First-principles data

| Crystal | Case | Functional | Remark | Core-level Mo 3d5/2 binding energy (from the Fermi level, calibrated to one measured line) [eV] | Core-level Mo 3d5/2 binding-energy shift (relative to the substrate's own line) [eV] | Initial-state part of the Mo 3d5/2 shift (relative to the substrate's own line) [eV] | Final-state (screening) part of the Mo 3d5/2 shift (relative to the substrate's own line) [eV] |
|---|---|---|---|---|---|---|---|
| bare Mo(110) surface | surface Mo atom (bonded to 10 Mo, and to 2 C and Ru of the adsorbate; 0.1 Å above the adsorbate-free surface's top heavy atom; one of 2 alike) beside intact adsorbed RuCp2, adsorbate coverage of 0.89 per nm² | r2SCAN ΔSCF on r2SCAN+rVV10 geometries | its lab check passed, but had no case like this; partly dissociated, with a bond stretched by over 18% | 227.82 | -0.08 | 0.04 | -0.12 |